## tetragonal ZnF2(110)/cubic Si(110)
r²SCAN+rVV10 with HSE06 band edges results
valence-band offset (ZnF2 minus Si): -4.40 eV
conduction-band offset (ZnF2 minus Si): 0.641 eV

## monoclinic HfSe3(101)/cubic GaAs(100)
r²SCAN+rVV10 with HSE06 band edges results
valence-band offset (HfSe3 minus GaAs): 0.0729 eV
conduction-band offset (HfSe3 minus GaAs): -0.406 eV

## SiO2(001) [P41212]/α-GaGeTe(0001)
r²SCAN+rVV10 with HSE06 band edges results
valence-band offset (SiO2 minus GaGeTe): -4.30 eV
conduction-band offset (SiO2 minus GaGeTe): 2.45 eV

## F-43m ErNiSb(110) on F-43m GaAs(110)
r²SCAN+rVV10 with HSE06 band edges results
remark: 4f levels left out
valence-band offset (ErNiSb minus GaAs): 0.277 eV
conduction-band offset (ErNiSb minus GaAs): -0.632 eV

## cubic ZnGa2O4(100)/cubic RbAu(100), coincidence cell 2
r²SCAN+rVV10 with HSE06 band edges results
valence-band offset (ZnGa2O4 minus RbAu): -3.82 eV
conduction-band offset (ZnGa2O4 minus RbAu): 0.423 eV

## cubic Mg2Ge(110)/cubic InAs(110)
r²SCAN+rVV10 with HSE06 band edges results
valence-band offset (Mg2Ge minus InAs): 0.794 eV
conduction-band offset (Mg2Ge minus InAs): 0.924 eV

## Fm-3m CaSe(100) on Pm-3m BaSnO3(100), fit 2
r²SCAN+rVV10 with HSE06 band edges results
valence-band offset (CaSe minus BaSnO3): 1.49 eV
conduction-band offset (CaSe minus BaSnO3): 1.76 eV

## rhombohedral TlBiTe2(10-14)/cubic Ge(100)
r²SCAN+rVV10 with HSE06 band edges results
valence-band offset (TlBiTe2 minus Ge): -0.222 eV
conduction-band offset (TlBiTe2 minus Ge): -0.697 eV